Calculated properties

SrTl (space group P4/mmm), K substituting for Sr, under +2.4% of biaxial strain in the (001) plane, 1 in 16 by PBE → DOS near E_F (about ±0.4 eV) 0.575 states/eV per atom
Pb3HgSeTe3 (space group Amm2) by PBEsol (remark: doubtful) → shear modulus (VRH average) 17.13 GPa, Young's modulus (Voigt–Reuss–Hill average) 43.46 GPa, Poisson's ratio ν_H in the Hill approximation 0.268, aggregate compressional wave velocity V_P 2.541 km/s, v_t (polycrystal) 1.430 km/s, Debye temperature derived from elastic moduli 149.5 K